Calculated properties

## SiO2 on Si(001) (model 3), Si atom (bonded to 4 Si at 2.31 to 2.36 Å; 2.4 Å from the defect's centre; 4.8 Å into the Si from the interface) at a Si vacancy (charge +1; spin moment 1 μB; 3.4 Å into the Si from the interface) in a stack
PBEsol ΔSCF on HSE06 geometries results
remark: atoms' shifts narrowly missed their lab check; one small model of the interface; atoms move off their sites; the defect has rebonded away from its first site; the frozen core made Si's shifts 12% too large in test molecules
initial-state contribution to the Si 2p core-level shift relative to the mean line position inside the defect-free Si: 0.07 eV
Si 2p final-state shift, referenced to the mean peak position in the interior of the pristine Si: -0.01 eV